According to r²SCAN with a full core hole, an O atom (neighbours Ga at 1.82 Å (which has 4 O), Ga at 1.87 Å (5 O), Ga at 1.94 Å (5 O); 3.14 Å from the defect) at an O vacancy (charge +2; the missing O was bonded to 3 Ga; nearest metals Ga at 1.8 Å, Ga at 2.2 Å, Ga at 2.4 Å, Ga at 2.4 Å and Ga at 3.2 Å) in am-Ga2O3 (broadened by 1 eV, energy scale aligned to the experimental peak of ZnO) (remark: such values missed their lab check; a learned potential made the glass; includes a lasting rearrangement of the glass) has an onset energy of the oxygen K-edge NEXAFS spectrum at the 0.25 Mb level of 532.82 eV, a center of mass of the O K-edge XAS spectrum between 528 and 548 eV of 539.10 eV, an O K-edge XANES peak energy (peak 1 of 2) of 534.9 eV and an O K-edge NEXAFS peak energy (2nd peak out of 2) of 543.2 eV.
According to HSE06 + transition-state theory with a kT/h prefactor, O vacancy near the amorphous Al2O3/amorphous InGa3Zn2O8 interface (0.8 Å into the amorphous InGa3Zn2O8 from interface 2, total charge +2, reaction: H in the O vacancy + H on a nearby anion → the vacancy + H2) (remark: one path at one site in one model; the reactants have a lower arrangement; not checked against measurements) has a base-10 logarithm of the zero-point-corrected forward rate in s⁻¹ at 125 °C of 5.8 and a base-10 logarithm of the zero-point-corrected forward rate in s⁻¹ at 400 °C of 8.9.
According to RPBE//rev-vdW-DF2, the reaction Al(N(CH3)2)2* + TiCpCl3* → Al(N(CH3)2)2Cl* + TiCpCl2* on Al-terminated γ-TiAl(110) (remark: may include the slab's own magnetism; close to its periodic image, so may depend on the cell's size; a lower minimum lies just before the saddle) has an Ea relative to separately adsorbed reactants of 0.54 eV.
At the r²SCAN+rVV10 level, the reaction [C4H9S]* + Ta(NMe2)5 → NMe2* + [C4H9S]Ta(NMe2)4 (Ta(NMe2)5 = pentakis(dimethylamido)tantalum) at a full inhibitor layer of butanethiol (bound by BuSH → C4H9S* + ½ H2; 5.7 per nm²), less one molecule per cell, on clean (0001) surface of ruthenium (surface cell area 1.57 nm²) (remark: not checked against measurements; a structure isn't fully relaxed; an inhibitor lifts off the surface, over an unknown barrier; from a constrained structure, not a true saddle) shows a transition-state energy relative to the separated reactants of 5.77 eV and a surface reaction barrier starting from the adsorbed state of 6.47 eV.
According to PBEsol on HSE06 geometries, a N_{O}-Al_{Hf} pair in m-hafnium dioxide (charge +3, spin 1/2, on the O site with 3 Hf at a mean 2.08 Å, about C1 symmetry, nucleus: N with 2 O at 1.30 to 1.35 Å, 1 Al at 1.92 Å and 1 Hf at 2.84 Å, part of the defect and with the most spin) has a ¹⁴N Fermi contact hyperfine constant of 24.2 MHz, an axial part b of the ¹⁴N hyperfine interaction (A∥ = a_iso + 2b) of 29.8 MHz, a ¹⁴N quadrupole coupling constant e²qQ/h of 4.71 MHz and a net spin within the atom's Voronoi cell of 0.507 electrons.
At the r²SCAN+rVV10 level, the reaction Si-N + NH3 → Si-NH2 + H-N of one molecule with one Si-N bond in Si4O5N2 in non-crystalline form (at the top of the reaction barrier for one typical 1.71 Å bond, first shell of the attacked Si: 4 N, of the leaving N: 3 Si at 113° and 129° to the bond) (remark: a learned potential made the glass; other bonds change too; the attacked bond doesn't fully break) shows a Si–N distance (attacked atom to leaving atom) of 1.81 Å, a distance from the molecule-derived N to the attacked Si site of 2.42 Å, a N–H distance (N from the molecule, H the transferred atom) of 1.69 Å and a d(N_leaving–H_transferred) of 1.04 Å.
At the PBEsol level, monoclinic (P21/c) Hf0.5Zr0.5O2 with La on 6.25% of the cation sites and compensating vacancies on 1.56% of the O sites (clamped to the polar phase's (111) plane at +2% biaxial strain, in its own lowest orientation, one quasi-random Hf15Zr15La2O63 cell) (remark: not checked against measurements) shows a pseudocubic lattice parameter, shortest axis of 4.983 Å, a pseudocubic lattice parameter bpc, with apc ≤ bpc ≤ cpc of 5.143 Å and a maximum pseudocubic lattice parameter of 5.339 Å.
According to PBEsol, the band of the bend of CH bonded to two C (the 6th highest in wavenumber of 6 such; one mode per cell) at the reacting site after the step O-H* + SiPh(OMe)3 → O-SiPh(OMe)2* + MeOH on amorphous SiO2 surface model (OH coverage = 4.1 nm⁻²) (1.5 nm² surface cell) (remark: not checked against measurements; one small patch, and a learned potential made the glass; the product may have lower forms) has an IR intensity per cell with the field normal to the surface of 1.2 km/mol.
At the B3LYP-D4/C-PCM level, the splitting of the germanium model compound Ge(GeH3)(OH)2-GeH3 at the Ge-Ge bond by the NH2O⁻ anion in water (3 additional explicit water molecules, 1 M etchant, associative mechanism) (remark: this method missed its lab check; ωB97M-V's barriers for Ge and SiGe are far above those from measured etch rates) shows a Gibbs energy change at 25 °C on going from the structure at the foot of the ωB97M-V barrier to the one at its top of 83.4 kJ mol⁻¹.
According to scalar-relativistic CCSD(T), a two-atom system of uncharged Cl and Tl in free space (state: lowest found, energy reference: free atoms) (remark: not checked against measurements; lacks spin-orbit coupling, which matters here) has an interaction energy ΔE_int at 1 Å of 157.6 eV, an interaction energy ΔE_int at 1.1 Å of 102.9 eV, an interaction energy ΔE_int at 1.2 Å of 67.93 eV, an interaction energy ΔE_int at 1.3 Å of 44.75 eV, an interaction energy ΔE_int at 1.4 Å of 28.97 eV and an interaction energy ΔE_int at 1.5 Å of 18.12 eV.
According to ωB97X-D3(BJ), the reactant complex of the gas-phase reaction Ru(C2H5)Cp(CO)2 + Si(O)(OSiH3)3 → Ru(CH3CH)Cp(CO)2 + Si(OH)(OSiH3)3 (doublet; second reactant: a molecular model of a non-bridging oxygen, which is an Si-O radical; surface modeled: silica) has a ΔS(298 K, 1 bar) relative to separated reactants of -219.1 J/(mol K), a length of the additional Ru-O bond between the two reactants of 2.14 Å, a Mayer bond index of the additional Ru–O bond joining the two reactants of 0.44, a net Hirshfeld charge on the first reactant moiety of 0.51 e and a Nα − Nβ on the first reactant fragment of 0.92.
According to PBEsol + defect scattering theory, the point defect Co_{Si} in cobalt disilicide (CoSi2) (#225) (remark: not checked against measurements) has a dilute-limit defect resistivity per at.% of 24.4 μΩ cm per at.%.
At the HSE06 on r²SCAN geometries level, a Ga atom (bonded to 4 O; 3.63 Å from the defect) at interstitial H (charge -1; as a hydroxyl; nearest metals Zn at 2.3 Å, In at 2.4 Å, Zn at 2.4 Å, Zn at 2.5 Å and Zn at 2.8 Å) in am-InGaZnO4 (remark: such values missed their lab check; a learned potential made the glass; it may ionize in a larger cell; metals trap two of the electrons, and in HSE06 such forms are almost never as stable as charge +1; includes a lasting rearrangement of the glass) shows a C_Q (e²qQ/h) of ⁷¹Ga of -11.3 MHz.
According to r²SCAN, an O atom (bonded to 2 In and 1 Ga; 2.87 Å from the defect) at an O vacancy holding one H (charge +1; as H on metal; the missing O was bonded to 2 In and 1 Zn; nearest metals In at 2.1 Å, In at 2.1 Å, Zn at 2.2 Å, In at 3.2 Å and Zn at 3.2 Å) in amorphous indium gallium zinc oxide with an atomic ratio of In:Ga:Zn = 5:1:3 (remark: such values missed their lab check; a learned potential made the glass) has a C_Q (e²qQ/h) of ¹⁷O of 4.04 MHz and an EFG tensor asymmetry of 0.86.
According to HSE06 ΔSCF on r²SCAN+rVV10 geometries, a surface N atom (bonded to H and Si, and to Si of the adsorbate; donating an H bond to N; level with the adsorbate-free surface's top heavy atom) beside the adsorbed product of the step N-SiH2(NEt2)* + H → N-SiH2(NEtCHMe)* + H2 (earlier: SiH2(NEt2)2 binds at N-H and loses NEt2 as HNEt2) on β-Si3N4(0001) (6.0 NH2/nm², 6.0 NH/nm²) (surface concentration Γ = 0.67 nm⁻²) (remark: its lab check passed, but had no case like this; the product may have lower forms) has a binding energy Eb of the nitrogen 1s level with respect to the vacuum level of the surface without adsorbates (calibrated to one measured line) of 401.46 eV and a N 1s binding energy shift relative to the substrate peak of 1.02 eV.
At the RPBE on rescaled r²SCAN geometries level, a freestanding NW (wire axis ∥ [110], D = 0.43 nm) of niobium arsenide (NbAs) (#109) (4-atom Nb2As2 repeat unit) shows a DOS at EF of 0.428 states/(eV atom).
At the HSE06 level, interstitial O in amorphous In-Ga-Zn oxide (In:Ga:Zn = 2:1:1) (at a site where it rests at charge 0 as a peroxide ion, with O bonded to In at 2.25 Å, In at 2.27 Å, In at 2.28 Å, and O bonded to In at 2.15 Å, In at 2.59 Å) (remark: a learned potential made the glass; not checked against measurements, and a related check on crystals missed; a single hole may be bound too weakly; one site in one model; a lower form of another sort isn't counted) shows an effective U parameter (correlation energy) of -0.49 eV.
According to PBE0-D3(BJ)//ωB97X-D3(BJ), the gas-phase ion-pair formation e⁻ + C2F5Br → CF3CFBr⁺ + F⁻ + e⁻ (parent molecule: bromopentafluoroethane) (remark: not checked against measurements) has a 0 K thermochemical limit for the reaction of 10.41 eV.
According to scalar-relativistic MP2, an isolated pair of neutral Lu and Bi atoms (lowest electronic state found, head-on collision, by centre-of-mass energy) (remark: not checked against measurements; lacks spin-orbit coupling, which matters here) has a minimum approach distance at an energy of 1 eV of 2.113 Å, a minimum approach distance at an energy of 3 eV of 2.019 Å, a minimum approach distance at an energy of 10 eV of 1.826 Å, a minimum approach distance at an energy of 30 eV of 1.583 Å and a minimum approach distance at an energy of 100 eV of 1.290 Å.
According to LAK on r²SCAN geometries, an O atom (neighbours Ga at 1.85 Å (which has 4 O), In at 2.03 Å (5 O), In at 2.08 Å (5 O); 3.81 Å from the defect) at interstitial H (charge -1; as H on metal; nearest metals Zn at 1.7 Å, In at 1.9 Å, Ga at 2.4 Å, Zn at 3.2 Å and In at 3.3 Å) in amorphous indium gallium zinc oxide with an atomic ratio of In:Ga:Zn = 3:1:2 (remark: such values missed their lab check; a learned potential made the glass; usually not the lowest form at this charge) has a C_Q (e²qQ/h) of ¹⁷O of 3.88 MHz and an EFG tensor asymmetry of 0.40.
According to scalar-relativistic ωB97M-V, a two-atom system of uncharged S and Tc in free space (state: lowest found, energy reference: free atoms) (remark: not checked against measurements) has an interaction energy ΔE_int at 0.25 Å of 7501.3 eV, an interaction energy ΔE_int at 0.3 Å of 4935.8 eV, an interaction energy ΔE_int at 0.35 Å of 3439.6 eV, an interaction energy ΔE_int at 0.4 Å of 2432.5 eV, an interaction energy ΔE_int at 0.45 Å of 1731.9 eV and an interaction energy ΔE_int at 0.5 Å of 1266.4 eV.
At the r²SCAN level, non-polar orthorhombic (Pbcn) HfO2 with Se on 6.25% of the anion sites (relaxed lattice, Hf32O60Se4 simulation cell) (remark: not checked against measurements) shows a pseudocubic lattice parameter, shortest axis of 5.035 Å, a pseudocubic lattice parameter bpc, with apc ≤ bpc ≤ cpc of 5.255 Å and a maximum pseudocubic lattice parameter of 5.767 Å.
At the harmonic transition-state theory on r²SCAN+rVV10//rev-vdW-DF2 level, the reaction CH3CH2CH* → CH3CH2C* + H* on Al-terminated Al3Ta(110) (remark: the same calculation in rev-vdW-DF2 missed its lab check on barriers) shows a log10 kf(200 °C) in s⁻¹ of 5.1, a log10 kf(300 °C) in s⁻¹ of 6.5, a log10 kf(400 °C) in s⁻¹ of 7.5 and a log10 of the reverse rate coefficient in s⁻¹ per surface site at 300 °C, for unit coverages of the reacting species of 10.9.
At the scalar-relativistic r²SCAN level, an isolated pair of neutral Sb and Tl atoms (lowest electronic state found, the interaction energy over the bare nuclei's repulsion) (remark: not checked against measurements; lacks spin-orbit coupling, which matters here) shows a ratio of the interatomic potential to the unscreened nuclear Coulomb repulsion at 2 Å of 0.000125, a ratio of the interatomic potential to the unscreened nuclear Coulomb repulsion at 2.2 Å of 2.84e-05, a ratio of the interatomic potential to the unscreened nuclear Coulomb repulsion at 2.4 Å of -2.96e-05 and a ratio of the interatomic potential to the unscreened nuclear Coulomb repulsion at 2.6 Å of -5.68e-05.